Computed values

- Zn_4 cluster supported on bare rutile TiO2(110), most stable configuration found, no reaction with the surface: r²SCAN+rVV10 (remark: this method missed its lab check; depends on the slab's thickness; the flat form isn't level) energy gain per atom on clustering of isolated adatoms (positive if clustering is favorable) 0.72 eV, energy cost of splitting off one atom as an isolated adatom 0.71 eV, formation energy per atom with respect to bulk metal 0.58 eV, E_bind per atom, free-atom reference (positive = stable) 1.11 eV, reaction energy for dissociation into adsorbed fragments of 2 and 2 atoms 0.82 eV
- cluster of 3 Fe atoms on the bare NiAl(110) surface, most stable configuration found, no reaction with the surface: RPBE (remark: the same calculation in r2SCAN+rVV10 missed its lab check) energy gain per atom on clustering of isolated adatoms (positive if clustering is favorable) 0.34 eV, energy cost of splitting off one atom as an isolated adatom 0.89 eV, formation energy per atom with respect to bulk metal 1.05 eV, E_bind per atom, free-atom reference (positive = stable) 3.22 eV
- Co_4 cluster on the bare (0001) surface of hexagonal La2O3, most stable configuration found, no reaction with the surface: rev-vdW-DF2 (remark: the same calculation in r2SCAN+rVV10 missed its lab check) energy gain per atom on clustering of isolated adatoms (positive if clustering is favorable) 1.80 eV, energy cost of splitting off one atom as an isolated adatom 2.36 eV, formation energy per atom with respect to bulk metal 1.87 eV, E_bind per atom, free-atom reference (positive = stable) 3.30 eV, reaction energy for dissociation into adsorbed fragments of 2 and 2 atoms 2.75 eV
- Ta2/Rh(111), most stable configuration found, no reaction with the surface: r²SCAN+rVV10 (remark: this method missed its lab check; the slab's magnetism may be an artefact) energy gain per atom on clustering of isolated adatoms (positive if clustering is favorable) -0.21 eV, energy cost of splitting off one atom as an isolated adatom -0.42 eV, formation energy per atom with respect to bulk metal 0.43 eV, E_bind per atom, free-atom reference (positive = stable) 7.87 eV